Calculations on rhombohedral aluminium monotelluride (AlTe) in R-3m, rhombohedral with HSE06+D3 yield a calculated electronic band gap of 1.26 eV.
With phonons at Γ and the response to a field (r²SCAN), we obtain for alpha-aluminum(III) oxide in R-3c, rhombohedral a static relative permittivity supplied to AMSET of 9.9 and a polar phonon effective energy ħω_eff of 106 meV.
With r²SCAN with the gap of HSE06, with independent particles, we obtain for orthorhombic HfO4Sn in Cmmm, orthorhombic a maximum principal index of refraction at λ = 532 nm of 2.08.
Calculations on Ag2In2Te3S in C2 with r²SCAN+rVV10 yield an enthalpy of formation of -0.37 eV per atom.
Experimentally, WSi2 (I4/mmm) has a plasma energy of 1.7 eV (in the basal plane, optical). Calculations on tetragonal tungsten silicide with r²SCAN, from the optical spectrum yield a Drude plasma energy ħω_p of 2.72 eV.
With r²SCAN, we obtain for orthorhombic Be3Co2 (001) in Cmcm, orthorhombic an E_vac − EF of 4.99 eV.
Calculations on tetragonal Mo4Ta in I4/m, tetragonal with r²SCAN yield a magnetic moment per atom of 0.00 Bohr magnetons per atom.
With r²SCAN+rVV10, we obtain for orthorhombic Ba2InPrSe5 in Cmc2_1, orthorhombic a volume of 30.6 A^3/atom.